Within HSE, a neutral cobalt-site vacancy (VCo) (site 1 of 2) in TiNbCo6 in No. 187 (24-atom supercell) is found to have a density of states within about 0.4 eV of the Fermi level of 0.400 states/eV per atom, a spin polarisation near the Fermi level of -37.75 %, a net spin moment of the cell of 16.3 μB and a largest spin moment on one atom of 1.602 μB. Within HSE, Pb substituting for Mg (15-fold site) in CaMg6Zn6 in P6/mmm (1 in 18) is found to have a density of states within about 0.4 eV of the Fermi level of 0.293 states/eV per atom. Within vdW-DF3-opt1, Ti2Ru in No. 123 is found to have a density of states within about 0.4 eV of the Fermi level of 0.847 states/eV per atom. Within r²SCAN, MoMnIr2 in No. 123 (remark: doubtful) is found to have a density of states within about 0.4 eV of the Fermi level of 0.640 states/eV per atom, a spin polarisation near the Fermi level of -9.72 % and a largest spin moment on one atom of 2.737 μB. Within r²SCAN, a neutral oxygen-site vacancy (VO) (next to 1 Al and 1 Hf) in Sr3HfAl2O9 in No. 164 (45-atom supercell) is found to have a density of states within about 0.4 eV of the Fermi level of 0.444 states/eV per atom. MoPt2-type WPt2 was studied in AM05, where its density of states within about 0.4 eV of the Fermi level equals 0.530 states/eV per atom. Ni6Ag2CoCu3Sn4 in Cm was studied in GGA-PBEsol, where its density of states within about 0.4 eV of the Fermi level equals 0.680 states/eV per atom, its spin polarisation near the Fermi level equals -13.37 %, its largest spin moment on one atom equals 0.722 μB and its energy of mixing from Ni3AgCu2Sn2 and Ni3AgCo2Sn2 in the Pm structure equals 9.399 meV/atom. A neutral lanthanum-on-platinum antisite (LaPt) (site 4 of 4) in CaLa3Pt8 in No. 160 (48-atom supercell) was studied in HSE, where its density of states within about 0.4 eV of the Fermi level equals 0.383 states/eV per atom.